1. HfMnCl<sub>6</sub> (R-3, #148): r2SCAN+rVV10 largest local spin magnetic moment μ<sub>spin</sub> 4.550 μ_B
2. Ag<sub>2</sub>YSr (P4/mmm, #123): optB88-vdW average band velocity magnitude at E<sub>F</sub> 4.472 10⁵ m/s, direction-averaged Drude plasma frequency 4.672 eV, unscreened plasma energy in the basal plane 4.870 eV, bare c-axis plasma frequency ω<sub>p</sub>,c 4.247 eV, direction-averaged ρλ 11.93 10⁻¹⁶ Ω m², ab-plane ρ × λ 11.21 10⁻¹⁶ Ω m²
3. TaGe (Cmmm, #65): DFT-r2SCAN density of states N(E) averaged over approximately E<sub>F</sub> ± 0.4 eV 0.620 states/eV per atom, highest zone-center phonon frequency of the computed cell 261.5 cm^-1
4. CuSc<sub>2</sub>O<sub>4</sub> (P4/ncc, #130): DFT-PBEsol (remark: not the ground state; without LO-TO splitting) highest phonon wavenumber at q = 0 (without LO–TO splitting) 621 cm^-1
5. AlCdBa (I4/mmm, #139): DFT-r2SCAN crystal density 4.879 g/cm³, nearest-neighbor distance averaged over all atoms 3.064 Å, lattice parameter a 4.670 Å, c lattice constant 17.27 Å, mean Cd-site bond distance (CN = 4) 2.833 Å
6. Zn3Al (C2/m), -1% biaxial strain in the (010) plane: DFT-r2SCAN (remark: doubtful: the k-mesh, or the interpolation on it, may be too coarse) atomic volume 14.8 Å3/atom
7. VZrTa<sub>4</sub>N<sub>6</sub> (P-6, #174): DFT-r2SCAN atomic volume 11.3 Å3/atom
8. pyrochlore-type scandium pyrosilicate, at 8 GPa: rigid-ion Morse (force field) lowest zone-centre optic mode frequency (negative when imaginary) -42.92 cm^-1